First-principles data

PBEsol run on IrAsTe in Pca21 finished: electron effective mass = 0.65 mₑ
r2SCAN run on monoclinic SnTiSi2O7 in C2, No. 5 (remark: doubtful) finished: electron effective mass = 7.56 mₑ
HSE06 run on monoclinic Cu2SnSTeSe in P21, No. 4 finished: electron effective mass = 0.09 mₑ
MGGAC run on monoclinic K3RbAu2Sb2 in Pm, No. 6 finished: electron effective mass = 0.36 mₑ
r2SCAN run on monoclinic In4Si3GeO14 in Pm, No. 6 finished: electron effective mass = 0.32 mₑ
r2SCAN run on tetragonal CaAgAsO4 in I-4, No. 82 finished: electron effective mass = 0.50 mₑ
r2SCAN run on monoclinic AlWN3 in P21/m, No. 11 finished: electron effective mass = 0.64 mₑ
LDA run on monoclinic HfZrS3Se in Pm, No. 6 (remark: doubtful) finished: electron effective mass = 0.49 mₑ
LAK run on AlInWO6 in P312 finished: electron effective mass = 1.17 mₑ
LDA run on Sr3Sc4O9 in R-3m finished: electron effective mass = 0.59 mₑ
LDA run on Al4GeSb2Te in I-42m (remark: doubtful) finished: electron effective mass = 0.22 mₑ
r2SCAN+D3(BJ)-ATM run on rhombohedral NaRhTe2 in R-3m, No. 166 finished: electron effective mass = 0.40 mₑ
PBEsol+D3(BJ) run on LiInP in P-3m1 finished: electron effective mass = 0.34 mₑ
HSE06+D3(BJ) run on GeSn2S3Se3 in R3 finished: electron effective mass = 0.32 mₑ
GLLB-SC run on orthorhombic ordered GaAs0.8P0.2 in Imm2, No. 44 finished: electron effective mass = 0.06 mₑ
r2SCAN run on Cd4HgS3Se2 in Imm2 finished: electron effective mass = 0.10 mₑ
vdW-DF3-opt1 run on monoclinic MgSiO3 in C2/m, No. 12 finished: electron effective mass = 0.43 mₑ
LDA run on trigonal Lu2H2ClI3 in P3m1, No. 156 finished: electron effective mass = 0.67 mₑ
r2SCAN run on cubic K2CdZnF6 in Fm-3m, No. 225 finished: electron effective mass = 0.47 mₑ
r2SCAN+rVV10 run on monoclinic MgCd2SeTe2 in Cm, No. 8 finished: electron effective mass = 0.13 mₑ
r2SCAN run on cubic Cs2ZnSnCl6 in Fm-3m, No. 225 finished: electron effective mass = 0.33 mₑ
MVS run on beta-Sn3N4 in P63/m, No. 176 finished: electron effective mass = 0.16 mₑ
rMS-RPBEl run on monoclinic MgSiPSb in Cc, No. 9 finished: electron effective mass = 0.35 mₑ
mBJ run on BaSrPH in P63mc finished: electron effective mass = 1.58 mₑ